Calculated properties

[vdW-DF2] La2CrIr3P4 (P-4m2, #115), neutral lanthanum vacancy (V_La), 30-atom supercell (remark: not the ground state): near-Fermi-level density of states (DOS, window half-width ≈ 0.4 eV) = 0.462 states/eV per atom, spin polarisation in the vicinity of the Fermi level = -0.82 %, largest atomic spin magnetic moment = 2.803 Bohr magnetons